Calculated properties

Within harmonic transition-state theory on optB88-vdW//rev-vdW-DF2, the reaction Ru(CH3CH)Cp(CO)2* → RuCp(CO)2* + CH3CH* on Ru(10-15) (remark: the same calculation in rev-vdW-DF2 missed its lab check on barriers; an adsorbate's ring lies on the surface, and has nearly left its metal) is found to have a log10 of the backward rate constant in s⁻¹ (300 °C, per site at unit coverages) of -1.5.

The reaction Cd* + F* + HI(g) → CdI* + HF(g) at a top Cd atom (originally bonded to 7 F) on CdF2(111) (lateral cell area of 1.50 nm²) was studied in r²SCAN+rVV10 (remark: not checked against measurements), where its reaction energy of the ligand's uptake equals -1.22 eV.

Within PBEsol on r²SCAN geometries, an Re atom occupying an W site in amorphous W50Si20N30 (arithmetic mean over sites) (remark: not checked against measurements; a learned potential made the glass; sites were chosen for an easy hop of the host's atom) is found to have a binding energy to a neighbouring W vacancy (positive if they attract) of -0.04 eV, a barrier to hop into a neighbouring W vacancy of 1.21 eV and an activation energy of the vacancy hop relative to W's own (barrier difference less binding) of -0.01 eV.

Within r2SCAN, an O atom (bonded to 2 Ga and 2 Zn; 2.92 Å from the defect) at interstitial H (charge -1; as a hydroxyl; nearest metals Ga at 2.4 Å, Ga at 2.6 Å, Zn at 2.6 Å, Zn at 2.8 Å and Zn at 3.0 Å) in a-GaZnO (Ga:Zn = 1:2) (remark: such values missed their lab check; a learned potential made the glass; metals trap two of the electrons, and in HSE06 such forms are almost never as stable as charge +1) is found to have a quadrupole coupling C_Q of ¹⁷O of 3.33 MHz and a field-gradient asymmetry η of 0.40.

Within transition-state theory on rev-vdW-DF2//r²SCAN+rVV10, the ligand transfer F* + Htfac → tfac* + HF (tfac = trifluoroacetylacetonate), which hands tfac to a top Hf atom (originally bonded to 5 F and 3 O) on fluorinated monoclinic HfO2(-111), with 18.3 F per nm² (1.31 nm² cell) (remark: r2SCAN+rVV10 missed its lab check on barriers; the barrier may be largely the molecule's release from another site; the starting site has a lower form; the surface is metastable, as it has a lower form) is found to have a log10 of the rate of crossing the barrier in s⁻¹ (from the gas at 1 Torr, per free site, 150 °C) of -11.0, a log10 of the rate of crossing the barrier in s⁻¹ (from the gas at 1 Torr, per free site, 250 °C) of -8.9, a log10 of the rate of crossing the barrier in s⁻¹ (from the gas at 1 Torr, per free site, 350 °C) of -7.5, a log10 of the rate constant of crossing the barrier in s⁻¹ (from the adsorbed state, 150 °C) of -5.8, a log10 of the rate constant of crossing the barrier in s⁻¹ (from the adsorbed state, 250 °C) of -2.3 and a log10 of the rate constant of crossing the barrier in s⁻¹ (from the adsorbed state, 350 °C) of 0.2.

Within RPBE//r²SCAN+rVV10, the reaction La* + 3 HCl(g) + 2 NH3(g) → La vacancy holding 3 H + LaCl3(NH3)2(g) at a top La atom (originally bonded to 6 O) on clean (0001) face of hexagonal-phase La2O3 (lateral cell area of 1.20 nm²) (remark: not checked against measurements) is found to have an overall reaction energy per atom removed of -3.44 eV.

Within B2GP-PLYP-D3(BJ)//ωB97X-D3(BJ), the gas-phase ion-pair formation e⁻ + TeH(NHtBu) → TeH⁻ + NHtBu⁺ (rearranged) + e⁻ (remark: not checked against measurements) is found to have a thermochemical threshold energy at 0 K of 4.93 eV.

Within RPBE//r²SCAN+rVV10, the reaction Zr* + F* + Hhfac(g) → Zr(hfac)* + HF(g) at a top Zr atom (originally bonded to 6 F; already out on the surface, 6.4 Å from its lattice site) on fluorinated monoclinic ZrO2(-111), with 18.0 F per nm² (in a rebuilt form of the surface, 1.33 nm² cell) (remark: not checked against measurements; the surface has many rebuilt forms, and lower ones may exist; the surface is metastable, as it has a lower form) is found to have a reaction energy of the ligand's uptake of 1.23 eV.

Within RPBE, a single W adatom on Cu(100) with Ta in a quarter of its top layer (remark: not checked against measurements; a lower route may have been missed; a lower site may have been missed; the adatom is metastable, as it's lower once it enters or rearranges the surface; it may sink or react before it hops; the adatom is partly embedded, or the surface buckles under it; the added element's arrangement is assumed) is found to have a barrier for exchange with a surface atom of 0.098 eV.

A S–vacancy defect pair (S_N–V_Al) in wurtzite AlN (charge -1, spin 1/2, about C1 symmetry, nucleus: Al with 4 N at 1.87 to 1.89 Å, 1.89 Å from the atom with the most spin) was studied in HSE06, where its quadrupole coupling eQVzz/h of ²⁷Al equals 4.56 MHz, its field-gradient asymmetry η equals 0.72, its net spin on the atom (in its Voronoi cell) equals 0.003 electrons, its net s spin on the atom (in its PAW sphere) equals -0.003 electrons, its net p spin on the atom (in its PAW sphere) equals -0.004 electrons and its net d spin on the atom (in its PAW sphere) equals 0.004 electrons.

Within HSE06-D3(BJ)//r²SCAN+rVV10, the etch step (*Si)SiF3 → *SiF + SiF2(g) (SiF2 leaving; once the site has reacted with 2 HF) on (110)-oriented silicon in which every top surface atom carries one H atom (periodic slab with a lateral area of 1.25 nm²) (remark: r2SCAN+rVV10 missed its lab check on barriers; a lower path may exist) is found to have an activation barrier of 1.88 eV.

Within B3LYP-D4/C-PCM, Si-O bond breaking by H2O in the water-solvated Si(OSiH3)(OH)2-OSiH3 cluster model of SiO2 (pure water, 6 explicit water molecules added, via the associative pathway) (remark: this method missed its lab check) is found to have a Gibbs energy rise at 25 °C (between the two points that set ωB97M-V's barrier) of 80.1 kJ/mol.

Within CCSD(T)//ωB97X-D3(BJ), the gas-phase reaction TaI5 + CH3SH → Ta(CH3S)I4 + HI (remark: the same calculation in ωB97M-V missed its lab check on transition metals' reaction enthalpies) is found to have a reaction enthalpy at 298 K of 6.5 kJ/mol.

An O atom (bonded to 3 In at 2.03 to 2.10 Å) in a-InZnO (In:Zn = 5:1) (defect-free, melt-quenched sample 3) was studied in HSE06 on r²SCAN geometries (remark: such values missed their lab check; a learned potential made the glass), where its quadrupole coupling C_Q of ¹⁷O equals 4.88 MHz.

Pca2₁ HfO2 with 12.5% La on cation sites, compensated by vacancies on 3.12% of O sites ((111)-oriented film at 0% epitaxial strain, biaxial, one Hf28La4O62 special quasirandom structure, uniform switching through the Pbcm phase, oxygen ions passing through the cation planes) was studied in r²SCAN+rVV10 (remark: includes an atom's hop to another site), where its mean travel of the anions relative to the cations equals 0.814 Å and its effective charge of an anion over its travel equals -2.02 e.

A recoiling Al atom in AlSb (space group F-43m) (bonded to 4 Sb, 144-atom cell at 0 K, kicked along [0.34 0.92 -1], 49° from pointing at a bonded neighbour, on a line that passes 1.1 Å from the Al atom 4.2 Å ahead, one trajectory after a recoil of 7.57 eV) was studied in r²SCAN molecular dynamics, where its time of the highest potential energy equals 170.9 fs, its distance of the struck atom from its site (at the highest potential energy) equals 4.73 Å, its closest Al-Al approach in the cell equals 2.58 Å, its closest Al-Sb approach in the cell equals 2.22 Å and its closest Sb-Sb approach in the cell equals 3.44 Å.

Within r2SCAN, the 24 In atoms in a-InGaO (In:Ga = 1:2) (defect-free, melt-quenched sample 5) (remark: such values missed their lab check, which had only other elements; a learned potential made the glass) is found to have a mean size of the quadrupole coupling C_Q of ¹¹⁵In (over all) of 223 MHz, a mean size of the quadrupole coupling C_Q of ¹¹⁵In (over the 15 bonded to 5 O) of 221 MHz and a mean size of the quadrupole coupling C_Q of ¹¹⁵In (over the 9 bonded to 6 O) of 226 MHz.

The band of the bend of OH bonded to Si (mixed with the Si-O stretch of OH bonded to Si; one mode per cell) at the reacting site before the step O-HfCl3* + H2Se → O-HfCl2(SeH)* + HCl (earlier: HfCl4 binds at O-H and loses Cl as HCl) on hydroxylated (101) face of α-cristobalite SiO2 with 4.9 OH nm⁻² present as single silanols (lateral cell size 1.6 nm²) was studied in PBEsol (remark: such values missed their lab check in r2SCAN+rVV10), where its harmonic wavenumber equals 908 cm-1.

Within HSE06, interstitial Mn in 3C-SiC (space group F-43m) (charge +1) is found to have a distance from Mn to Si (the 4 nearest Si) of 2.06 Å, a stretching force constant between Mn and Si (the 4 nearest Si) of 15.8 eV/Å², a distance from Mn to C (the 6 nearest C) of 2.17 Å and a stretching force constant between Mn and C (the 6 nearest C) of 6.3 eV/Å².

Within HSE06 on r²SCAN geometries, a Ga atom (bonded to 4 O; 3.46 Å from the defect) at interstitial H (charge -1; as H on metal; nearest metals In at 1.8 Å, Ga at 1.9 Å, Ga at 2.7 Å, Ga at 3.2 Å and In at 3.2 Å) in a-InGaZnO (In:Ga:Zn = 2:1:1) (remark: such values missed their lab check; a learned potential made the glass; the structure isn't a minimum in HSE06; usually not the lowest form at this charge; includes a lasting rearrangement of the glass; the sign means little, as η is near 1) is found to have a quadrupole coupling C_Q of ⁷¹Ga of -22.5 MHz.

Within PBEsol with a finer k-mesh on r²SCAN+rVV10 geometries, a short-circuited asymmetric capacitor of tetragonal BaTiO3 (001) (P4mm) on SrRuO3(001) with SrO termination, topped by Ir(001) (film of 17 cation planes, TiO2-terminated on both sides, cubic SrRuO3 perovskite and fcc iridium adopting the film's in-plane lattice, abrupt single-domain model, polarized away from the top interface by spontaneous reversal from the opposite polarity) (remark: the same calculation in HSE06 missed its lab check; sensitive to spin; a band edge is near the Fermi level in r2SCAN+rVV10, so carriers may spill into the film) is found to have an electron barrier (interface that the polarization points away from) of 0.28 eV, an electron barrier (interface that the polarization points toward) of 0.03 eV, a hole barrier (interface that the polarization points away from) of 1.54 eV and a hole barrier (interface that the polarization points toward) of 1.79 eV.

Within r2SCAN, Si3Ge (P-4m2) with Se on 6.25% of the Ge sites (7.5×10²⁰ cm⁻³) (ordered alloy, periodic array of neutral dopants, at the undoped r2SCAN lattice, site symmetry -42m) (remark: not checked against measurements) is found to have a mean nearest-neighbor distance of Se of 2.550 Å, a displacement of Se from the lattice site of 0.00 Å and a mean nearest-neighbor distance of the replaced atom in the undoped host of 2.396 Å.

An O atom (neighbours Ga at 1.80 Å (which has 4 O), In at 2.07 Å (6 O), Zn at 2.09 Å (5 O)) in a-InGaZnO (In:Ga:Zn = 1:4:1) (melt-quench model no. 7, without defects, 1 eV smearing, energy calibration from the experimental ZnO peak position) was studied in r²SCAN with half a core hole (remark: such values missed their lab check; a learned potential made the glass), where its peak energy of the O K-edge absorption (5th of 5 peaks) equals 546.5 eV.

Within optB88-vdW//rev-vdW-DF2, the reaction Ru(chd)(CO)3* → Ru(chd)(CO)2* + CO* on Al-terminated RuAl(100) precovered with 14.9 Al per nm² (1.61 nm² cell, chd: 1,3-cyclohexadiene) (remark: the same calculation in rev-vdW-DF2 missed its lab check on clean surfaces' barriers; the saddle has no imaginary mode on a rigid slab; the layer is metastable) is found to have an energy of the transition state relative to the gas-phase reactant of -1.08 eV.